Simulation summary

When the initial uptake of HfCl4 with no inhibitor on bare Cu(111) as against amorphous HfO2 with 6.7 × 10¹⁴ OH/cm² (precursor supplied at 10 Pa) is calculated with transition-state theory on optB88-vdW//r2SCAN+rVV10 (no better than guessing on published processes) (remark: r2SCAN+rVV10 missed its lab check on sticking probabilities; first steps on ideal surfaces, not a film's selectivity; one patch of a glass that a learned potential made; the limits are for a further step that takes 1 s or no time; this approach missed its lab check on selectivity; uptake on HfO2 may be too high), the lower bound on log10 of the ratio of uptake rates, Cu(111) to HfO2, at 150 °C is -8.1, the lower bound on log10 of the ratio of uptake rates, Cu(111) to HfO2, at 250 °C is -9.6, the lower bound on log10 of the ratio of uptake rates, Cu(111) to HfO2, at 350 °C is -10.6, the upper limit of the common logarithm of the uptake rate on Cu(111) divided by that on HfO2, 150 °C is 0.0, the upper limit of the common logarithm of the uptake rate on Cu(111) divided by that on HfO2, 250 °C is 0.0 and the upper limit of the common logarithm of the uptake rate on Cu(111) divided by that on HfO2, 350 °C is 0.0.